compound; symmetry; case; theory; remark; result
a 6-atom Sn cluster on bare TiC(100); -; unreacted with the surface; RPBE; "the same calculation in r2SCAN+rVV10 missed its lab check; a larger cell may hold a lower, longer shape"; energy of the heaped or upright form less the flat-lying form 0.75 eV
bixbyite indium oxide; #206; complex of H at an interstitial site and In-site Zn (H_i–Zn_In), In site in a shell of 6 O, mean radius 2.19 Å, charge states +1 and 0 with net moments of 1 μB and 0 μB respectively, the 0 state being metastable; HISS; such values missed their lab check; vertical emission energy if radiative (electron capture at charge +1) 1.16 eV
a shorted capacitor of polar (Pca21) Hf0.5Zr0.5O2 (111) between Ir(111) electrodes; -; 6 cation planes thick, ordered alloy, fcc Ir strained to fit the film, abrupt single-domain model, polarization counted from cubic fluorite, polarized from bottom to top, with one O vacancy just above cation plane 5 from the bottom (by its place in the cubic fluorite), on a site that is threefold in the bulk, one per 45 Å², neutral cell; LDA on r²SCAN+rVV10 geometries; "not checked against measurements; the vacancy moved to another sort of site, and these values are for that one"; vacancy formation energy (relative to O2 at 0 K, uncorrected) 3.51 eV
a-In–Ga–Zn–O with cation ratio In:Ga:Zn = 3:2:1; -; "O atom (bonded to 2 In and 1 Ga; to 2 In and 2 Ga without the defect; 3.62 Å from the defect) at interstitial H (charge -1; as a hydroxyl; nearest metals Ga at 2.3 Å, In at 2.3 Å, In at 2.6 Å, In at 2.9 Å and Ga at 2.9 Å)"; HSE06 on r²SCAN geometries; "such values missed their lab check; a learned potential made the glass; it may ionize in a larger cell; metals trap two of the electrons, and in HSE06 such forms are almost never as stable as charge +1"; quadrupole coupling C_Q of ¹⁷O 2.69 MHz
hydroxylated (101) face of α-cristobalite SiO2 with 4.9 OH nm⁻² present as single silanols; -; "band of the Si-O stretch of OH bonded to Si (mixed with the bend of OH bonded to Si; one mode per cell) at the reacting site after the step O-Hf(OMe)3* → O-HfH(OMe)2* + H2C=O (earlier: Hf(OMe)4 monomer binds at O-H and loses OMe as MeOH), 1.6 nm² surface cell"; r²SCAN+rVV10; "not checked against measurements; the product may have lower forms"; infrared intensity (per cell, field normal to the surface) 42 km/mol
cubic magnesium oxide; #225; complex of Mg-site Ti and O-site N (Ti_Mg–N_O), charge +1, atom: Ti with 1 N at 1.82 Å and 5 O at 2.04 to 2.25 Å, part of the defect; r²SCAN ΔSCF; such values missed their lab check, which had only other elements; "core-level Ti 2p binding-energy shift (relative to Ti on Mg's site at charge +2) -1.57 eV; initial-state part of the Ti 2p shift (relative to Ti on Mg's site at charge +2) -1.73 eV; final-state (screening) part of the Ti 2p shift (relative to Ti on Mg's site at charge +2) 0.16 eV"
aqueous conversion of [In(C3H7NO2)(OH)(H2O)4]²⁺ (octahedral, singlet, ligand bound by 1 carboxyl O, protonated at amine N) to [In(C3H6NO2)(H2O)4]²⁺ (octahedral, singlet, ligand bound by 1 amine N and 1 carboxyl O); -; "balanced by liquid water; ligand, in any protonation state: L-alaninate"; r²SCAN-D4/SMD//B3LYP-D4 with no outer waters; not checked against measurements; standard Gibbs energy change at 25 °C 4.3 kJ/mol
amorphous In-Ga mixed oxide with a molar In-to-Ga ratio of 1:1; -; O atom (bonded to 3 In and 1 Ga at 1.96 to 2.25 Å), pristine structure from quench run 7; HSE06 on r²SCAN geometries; "such values missed their lab check; a learned potential made the glass"; quadrupole coupling C_Q of ¹⁷O -1.86 MHz
Hf segregant at the Ti-terminated Cu(111)/TiN(111) coincidence interface; -; 1 solute per 0.66 nm², 4:3 surface unit cell match, twist angle 30°, TiN strain -2.4% and -2.4%; RPBE; "the same calculation in r2SCAN missed its lab check; an idealized interface, with no sites tried inside the TiN; the conductor would break within itself first"; Rice-Wang change in the work of separation per solute atom (negative if embrittling) (solute on the TiN fracture surface) 1.21 eV
(111) facet of CaF2; -; reaction Ca(NMe2)* + F* → Ca vacancy + CaF(NMe2)(g) at a top Ca atom (originally bonded to 7 F), 1.52 nm² supercell; r²SCAN+rVV10; not checked against measurements; desorption energy of the etch product 6.01 eV
clean Si(100)-p(2×2) buckled-dimer surface after addition of 5.1 HBr per nm²; -; recoil ejection of H from the surface, H atom 1.07 Å below the topmost atom, with 1 H-Si bond to the surface, 3.932 eV recoil along the outward surface normal, 1.18 nm² cell, 0 K, single trajectory; r²SCAN molecular dynamics; -; "gain in potential energy (at 2.04 fs) 0.86 eV; gain in potential energy (at 4.53 fs) 2.19 eV; gain in potential energy (at 8.01 fs) 3.00 eV; gain in potential energy (at 14.46 fs) 3.38 eV; gain in potential energy (at 54.9 fs) 3.66 eV; gain in potential energy (at 72.96 fs) 3.67 eV"
rutile GeO2; P42/mnm; interstitial Mg, charge +2, no free-carrier scattering, 1e20 defects/cm³, averaged over directions; PBEsol (partly with r²SCAN force constants) + T-matrix and Boltzmann transport; "the same calculation in r2SCAN missed its lab check on dopants that give free carriers; the defect's scattering is probably a little low"; "reduction of the lattice thermal conductivity at 300 K 34 %; added thermal resistivity at 300 K 12 m K/kW"
rock-salt PbSe; Fm-3m; interstitial Cl, with the pure elements as reservoirs; rev-vdW-DF2 with HSE06 band edges; "a lower state may be missing; not checked against measurements"; "formation energy with Fermi level in mid gap 0.73 eV; most stable charge with Fermi level in mid gap -1 e"
α-Al2O3; R-3c; Hf on Al's site next to Zr on Al's site, charge -1, spin 1/2, about C1 symmetry, nucleus: Zr with 6 O at 2.08 to 2.23 Å, part of the defect and with the most spin; DD-PBE0 on HSE06 geometries; "hardly checked against measurements for such a metal; much of the isotropic part may be the PAW potential's error; the isotropic part is numerically unsure by about 3 MHz; the orbital term is left out, and may be large; the isotropic part lacks core polarization"; isotropic ⁹¹Zr hyperfine coupling a 38.9 MHz
ordered Hf0.5Zr0.5O2; #7; complex of H at an interstitial site and Hf-site Sc (H_i–Sc_Hf), N↑ − N↓ equivalent to 1 μB at q = -1 and 0 μB at q = -2; HSE06 hybrid DFT; one charge is never the lowest (negative U); "mass-weighted displacement ΔQ between the charge states (-1/-2) 5.47 amu^½ Å; largest displacement of an atom between the charge states (-1/-2) 0.71 Å"
2H-aluminum nitride; -; complex of Al-site Hf and N-site C (Hf_Al–C_N), most favourable atomic arrangement for each defect charge; DD-r²SCAN; not checked against measurements; "relaxation volume (charge -1, Fermi level at the valence band top) 13.5 Å³; relaxation volume (charge -1, Fermi level at the conduction band bottom) 6.4 Å³; slope of the formation energy with tensile biaxial strain in the (001) plane (charge -1, Fermi level at the valence band top) -444 meV/%; slope of the formation energy with tensile strain under uniaxial stress along [100] (charge -1, Fermi level at the valence band top, minimum over orientations) -162 meV/%; slope of the formation energy with tensile strain under uniaxial stress along [100] (charge -1, Fermi level at the valence band top, maximum over orientations) -151 meV/%"